Computed values

Q: What does r2SCAN give for monoclinic Cs2Rb2IBr3 (Cm)?
A: The Br–neighbour distance averaged over the 6 closest atoms is 3.594 Å and the I–neighbour distance averaged over the 6 closest atoms is 3.717 Å.

Q: What does PBEsol give for full-Heusler Co2FeSi (-1.2% uniaxial strain along [001])?
A: The total magnetic moment per atom is 1.31 μB per atom.
In the lab, unstrained Co2FeSi (full Heusler, Fm-3m) shows a saturation moment per atom of 1.48 μB.

Q: What does DD-RSH-CAM give for GeF4 (I-43m)?
A: The calculated E_g (direct) is 14.10 eV.

Task: estimate the HSE06 result for orthorhombic Cd4BeSe2Te3 (Imm2).
Answer: V/N 30.0 Å3/atom

Task: estimate the GW (G₀W₀@r2SCAN) result for InAl2GaAs2Sb2 (Pm) (+0.75% biaxial strain in the (010) plane).
Answer: calculated E_g (direct) 0.817 eV

Task: estimate the PBEsol result for NbCo4Al (F-43m) (-0.75% uniaxial strain along [001]) (remark: without LO-TO splitting).
Answer: highest Γ-point phonon frequency 410 cm-1

Q: What does TASK give for orthorhombic Be2SnZn2Te5 (Imm2)?
A: The conduction-band effective mass is 0.59 m₀.

Task: estimate the PBEsol result for tetragonal Ca2SrSn2O7 (I4/mmm).
Answer: ΔH_f -2.36 eV per atom